{"formula": "RbBaBO3", "sg": "C2/m", "xc": "OFR2", "atomic volume [Å³/atom]": 16.2}
{"formula": "Li3AgGe2O6", "sg": "P21", "xc": "r2SCAN meta-GGA", "remark": "doubtful: the cell and its end members may not have kept one structure", "excess enthalpy over a mechanical mixture of P212121 Ag2GeO3 and P212121 Li2GeO3 [meV per atom]": 11.18}
{"formula": "Ag4SnSb", "sg": "P4mm", "xc": "HSE06 hybrid DFT", "computed electronic band gap [eV]": 0.00}
{"formula": "Si2ClF5", "sg": "I4mm", "xc": "SCAN0", "atomic volume [Å³/atom]": 20.0}
{"formula": "Cd2ZnTe3", "sg": "P3m1", "xc": "DFT (PBEsol)", "lowest optical-branch frequency at the BZ center (negative for an imaginary mode) [cm^-1]": 26.86}
{"formula": "Au2Ga2P2SbAs", "sg": "P2", "xc": "DFT (PBEsol)", "atomic volume [Å³/atom]": 22.5}
{"formula": "In3Al3As3N2Sb", "sg": "Cm", "xc": "r2SCAN meta-GGA", "remark": "doubtful: the cell and its end members may not have kept one structure", "excess enthalpy over a mechanical mixture of Cm In3Al3As5Sb and Cm In3Al3N5Sb [meV per atom]": 116.4}
{"formula": "ZrMoSe3Te", "sg": "P3m1", "case": "under biaxial strain of +1% in the (0001) plane", "xc": "r²SCAN+rVV10", "computed electronic band gap [eV]": 0.00}
{"formula": "AgTlS", "sg": "P-6m2", "xc": "MACE-MPA-0 (machine-learned potential)", "lowest optical-branch frequency at the BZ center (negative for an imaginary mode) [cm^-1]": 30.19}
{"formula": "BaSr2CaSe4", "sg": "P2/m", "case": "-2% uniaxial strain parallel to [100]", "xc": "HSE06 hybrid DFT", "atomic volume [Å³/atom]": 30.9}
{"formula": "BeHgZn2S4", "sg": "R3m", "xc": "r²SCAN+rVV10", "heat of formation [eV per atom]": -0.83}
{"formula": "NaRa2O6Br", "sg": "Fm-3m", "case": "under biaxial strain of -1.5% in the (001) plane", "xc": "LAK", "atomic volume [Å³/atom]": 14.7}